First-principles data

crystal, case, functional, remark, C_Q (e²qQ/h) of ¹⁷O [MHz], ηQ
amorphous InGaZnO4 generated with a cooling rate of 270 K/ps, "O atom (bonded to 1 In, 1 Ga and 1 Zn; 3.13 Å from the defect) at an O vacancy (charge +2; the missing O was bonded to 2 In and 2 Zn; nearest metals Zn at 1.6 Å, Zn at 1.9 Å, In at 2.5 Å, In at 2.6 Å and Ga at 3.0 Å)", r²SCAN, such values missed their lab check; a learned potential made the glass; includes a lasting rearrangement of the glass, 5.72, 0.21